Formula & System & Functional & Remark & Atomic layer deposition window, upper temperature (scanned 50–400 °C) [°C] \\
\hline
thermal ALD of MoSi2 on Si-terminated tetragonal MoSi2(112) from MoF5, then SiH4, then H2 & doses: 10 Pa for 2 s then 100 Pa for 10 s then 100 Pa for 10 s, with 5 s purges & a mean-field microkinetic model on r2SCAN+rVV10//rev-vdW-DF2 (worse than guessing on published processes) & this model missed its lab check; growth from the precursor alone may be false; saturation is unsure, as dense layers rebuild the surface; a dose's limit may be the assumed depth at some temperatures; near this end, growth that counts as self-limited may still rise with the dose & 400 \\
Ir(EtCp)(CO)2/purge/H2O/purge cycle for thermal ALD of Ir on Ir(111) & doses: 10 Pa for 2 s then 100 Pa for 10 s, with 5 s purges & a mean-field microkinetic model on rev-vdW-DF2 (worse than guessing on published processes) & this model missed its lab check; the precursor already loosens a ligand as it lands; the model has no sink for the precursor's carbon, so any that stays limits growth; no sign that the precursor is stable; rests on which adsorbates are assumed to crowd each other; the precursor may go on decomposing, so the real window may end far lower; the film may be impure & 400 \\
Rh(acac)(CO)2/N2H4 thermal ALD process for Rh on Rh(211) & doses: 10 Pa for 2 s then 100 Pa for 10 s, with 5 s purges, acac: acetylacetonate & a mean-field microkinetic model on RPBE//rev-vdW-DF2 (worse than guessing on published processes) & this model missed its lab check; every site acts as a step edge in the model; the precursor already loosens a ligand as it lands; the model has no sink for the precursor's carbon, so any that stays limits growth; no sign that the precursor is stable & 400 \\
thermal ALD of Ru on Ru(0001) from Ru(C6H6)(tmm), then NH3, then H2 & doses: 10 Pa for 2 s then 100 Pa for 10 s then 100 Pa for 10 s, with 5 s purges, tmm: trimethylenemethane & a mean-field microkinetic model on r2SCAN+rVV10//rev-vdW-DF2 (worse than guessing on published processes) & this model missed its lab check; the model has no sink for the precursor's carbon, so any that stays limits growth; no sign that the precursor is stable & 400 \\
three-reactant thermal ALD of cobalt on the Co(0001) facet, with a Co(CO)3(NO) dose, then a NH3 dose, then a H2 dose & doses: 10 Pa for 2 s then 100 Pa for 10 s then 100 Pa for 10 s, with 5 s purges & a mean-field microkinetic model on RPBE//rev-vdW-DF2 (worse than guessing on published processes) & this model missed its lab check; the model has no sink for the precursor's carbon, so any that stays limits growth; no sign that the precursor is stable & 400 \\
thermal ALD of RhSi on Si-terminated MnP-type RhSi(011) (axes b < a < c) from RhCp(CO)2, then SiHCl3, then H2 & doses: 10 Pa for 2 s then 100 Pa for 10 s then 100 Pa for 10 s, with 5 s purges & a mean-field microkinetic model on optB88-vdW//rev-vdW-DF2 (worse than guessing on published processes) & this model missed its lab check; the model has no sink for the precursor's carbon, so any that stays limits growth; no sign that the precursor is stable; some by-products' volatility is assumed & 250 \\
thermal ALD cycle MoI4 → purge → SiHCl3 → purge → H2 → purge for Mo3Si on the Si-terminated (110) surface of Mo3Si & doses: 10 Pa for 2 s then 100 Pa for 10 s then 100 Pa for 10 s, with 5 s purges & a mean-field microkinetic model on rev-vdW-DF2 (worse than guessing on published processes) & this model missed its lab check; growth from the precursor alone may be false; whether it grows is reversed if a metal atom can join or leave the film with one halogen; rests on which adsorbates are assumed to crowd each other; the precursor may go on decomposing, so the real window may end far lower; the film may be impure; a dose's limit may be the assumed depth at some temperatures & 150 \\
thermal atomic layer deposition of Mo on Mo(321) from MoF6 and Si2H6, with MoF6 dosed first & doses: 10 Pa for 2 s then 100 Pa for 10 s, with 5 s purges & a mean-field microkinetic model on RPBE//rev-vdW-DF2 (worse than guessing on published processes) & this model missed its lab check; every site acts as a step edge in the model; some by-products' volatility is assumed; near this end, etching may be this functional's error & 325 \\
thermal ALD of Ni2Si on Ni-terminated δ-Ni2Si(100) (axes b < a < c) from Ni(CH2CHCH2)2, then SiHCl3, then H2 & doses: 10 Pa for 2 s then 100 Pa for 10 s then 100 Pa for 10 s, with 5 s purges & a mean-field microkinetic model on optB88-vdW//rev-vdW-DF2 (worse than guessing on published processes) & this model missed its lab check; growth from the precursor alone may be false; the precursor already loosens a ligand as it lands; the model has no sink for the precursor's carbon, so any that stays limits growth; no sign that the precursor is stable; a dose's limit may be the assumed depth at some temperatures; near this end, growth that counts as self-limited may still rise with the dose & 225 \\
thermal ALD cycle CoCl2 → purge → SiH4 → purge for CoSi2 on the Si-terminated (111) surface of CoSi2 & doses: 10 Pa for 2 s then 100 Pa for 10 s, with 5 s purges & a mean-field microkinetic model on rev-vdW-DF2 (worse than guessing on published processes) & this model missed its lab check; growth from the precursor alone may be false; some by-products' volatility is assumed; saturation is unsure, as dense layers rebuild the surface; the precursor would condense; the film may be impure; a dose's limit may be the assumed depth at some temperatures & 250 \\
AB-type thermal ALD process for NiSi2 on Si-terminated NiSi2(111) (A = Ni(tmeda)Cl2, B = SiH3Cl) & doses: 10 Pa for 2 s then 100 Pa for 10 s, with 5 s purges, tmeda: tetramethylethylenediamine & a mean-field microkinetic model on r2SCAN+rVV10//rev-vdW-DF2 (worse than guessing on published processes) & this model missed its lab check; growth from the precursor alone may be false; the model has no sink for the precursor's carbon, so any that stays limits growth; no sign that the precursor is stable; some by-products' volatility is assumed; the precursor may be bound too weakly, as this method favours another spin; saturation is unsure, as dense layers rebuild the surface; a dose's limit may be the assumed depth at some temperatures & 400 \\
thermal ALD of CoSi on Co/Si-terminated CoSi(100) from Co(tmeda)Cl2, then SiCl4, then H2 & doses: 10 Pa for 2 s then 100 Pa for 10 s then 100 Pa for 10 s, with 5 s purges, tmeda: tetramethylethylenediamine & a mean-field microkinetic model on r2SCAN+rVV10//rev-vdW-DF2 (worse than guessing on published processes) & this model missed its lab check; growth from the precursor alone may be false; the precursor already loosens a ligand as it lands; the model has no sink for the precursor's carbon, so any that stays limits growth; no sign that the precursor is stable; the slab's lower magnetic state isn't used & 225 \\